First-principles data

MACE-MPA-0 (machine-learned potential) run on Mo4S3Te5 (#8), neutral Te self-interstitial, 24-atom host supercell, chemical potentials taken from the elemental phases (remark: doubtful: it includes the strain energy of another functional's geometry) finished: E_f = 2.70 eV
r2SCAN run on Al2ZnMg2Si3N8 (#6) finished: harmonic average of the effective mass of holes over crystal directions = 0.992 mₑ
r2SCAN run on calcite-type GaBO3 (R-3c), Si substituting for Ga, 1 in 8 finished: calculated largest energy gap near the Fermi level = 4.780 eV, calculated energy gap between occupied and unoccupied states = 0.000 eV
PBEsol run on galena (PbS) (Fm-3m), (001) surface, 11.8 Å film finished: ⟨d_NN⟩ = 2.728 Å, film thickness t from the outermost nuclear positions = 8.748 Å, min. internuclear distance = 2.720 Å
r2SCAN run on Zn2HgCdCl8, nanosheet (remark: doubtful: it includes the strain energy of another functional's geometry) finished: E_f = -1.15 eV/atom
MACE-MPA-0 (machine-learned potential) run on SnHf3Si2Ge2O16 (#25) finished: average volume per atom = 10.7 Å³/atom
PBE run on RuP, (100) film, about 8 Å thick, with Sb for the outermost P finished: average DOS within approximately ±0.2 eV of the Fermi level = 0.747 states/eV per atom
PBE+D3 run on BaCO3(001) surface (#62), 17.8 Å thick film (remark: doubtful: it includes the strain energy of another functional's geometry) finished: surface energy σ = 0.67 J/m²
PBE run on Hf2TiCo3Ge2Si (Pm) finished: average DOS within approximately ±0.4 eV of the Fermi level = 0.660 states/eV per atom, spin polarization around the Fermi energy = 4.14 %
optB88-vdW run on NbRu2Al (Fm-3m), (110) surface, 4.3 Å film (remark: doubtful: it includes the strain energy of another functional's geometry) finished: surface energy σ = 2.52 J/m²
r2SCAN run on GaSe, neutral antisite Ga on the Se sublattice in a sheet, 36-atom host supercell, Se-rich regime finished: E_f = 4.66 eV
r2SCAN run on ZrTi2CN2(11-20) surface (#156), 9.3 Å thick film finished: average DOS within approximately ±0.2 eV of the Fermi level = 0.420 states/eV per atom
HSE06@PBE run on SrBaPI(11-20) surface (#160), 9.2 Å thick film finished: calculated E_g (direct) = 1.973 eV
r2SCAN run on NbTaTiC3 (#44), neutral antisite Nb on the Ti sublattice, 30 atoms per supercell finished: average DOS within approximately ±0.4 eV of the Fermi level = 0.297 states/eV per atom
PW91 run on InNaS2 (#166) finished: calculated band-gap energy = 1.87 eV; vs measured: band gap 2.3 eV
PBEsol run on Ge3CSi6 (Cm) finished: average volume per atom = 18.7 Å³/atom
PBE run on Al4CoRu (#166) finished: E_f = -0.30 eV/atom
PBE run on Nb5Sb4 (I4/m), (001) surface, 7.1 Å film finished: E_vac − E_F = 4.32 eV
PBEsol run on Hf2Zr2SiN3 (C2/m) finished: calculated band-gap energy = 0.00 eV
revTPSS run on Zn2GeSiN4 (Pc), neutral Si-on-Ge antisite, 32-atom cell, from the pure elements (remark: doubtful: it includes the strain energy of another functional's geometry) finished: E_f = -2.44 eV
r2SCAN run on rock-salt CsF finished: cell length a = 6.014 Å, density = 4.638 g/cm3, ⟨d_NN⟩ = 3.007 Å, avg. distance from Cs to its 6 NNs = 3.007 Å; vs measured: a = 6.014 Å (NaCl structure, 298 K), density 4.5 g/cm³ (B1)
LAK run on PtIrSi2 (#11), neutral antisite Pt on the Ir sublattice, 32-atom host supercell, chemical potentials taken from the elemental phases (remark: doubtful: it includes the strain energy of another functional's geometry) finished: E_f = 0.40 eV
PBEsol run on wurtzite MgSe (P63mc) finished: cell length a = 4.219 Å, c-axis lattice parameter = 6.782 Å, density = 3.280 g/cm3, ⟨d_NN⟩ = 2.569 Å, min. internuclear distance = 2.569 Å; vs measured: a = 4.145, c = 6.723 Å (hexagonal); MgSe (phase not stated): density 4.21 g/cm³
PET-OMAD-S (machine-learned potential) run on Al2GaInN4 (#6) finished: average volume per atom = 11.9 Å³/atom